NaAlTe2 [I-42d, no. 122] / HSE06 / calculated direct gap Eg^dir 3.09 eV / calculated Eg^SOC 2.90 eV
CsAg [I41md, no. 109] / r2SCAN / calculated VBM–CBM gap 1.39 eV